According to PBE, spinel cadmium selenochromite (Fd-3m) has a spin moment per Cr atom of 2.86 μB. Measurements on HgCr2S4 (Fd-3m) find an ordered moment of 2.71 μB (for Cr, 4.2 K). According to BEEF-vdW, spinel mercury thiochromite has a spin moment per Cr atom of 2.80 μB. Measurements on Cr2O3 (R-3c) find an ordered moment of 2.8 μB (for Cr, 4.2 K). According to HSE06, chromium sesquioxide (R-3c) has a spin moment per Cr atom of 2.42 μB. At the r²SCAN level, chromium(III) oxide chloride (Pmmn) shows a spin moment per Cr atom of 2.44 μB.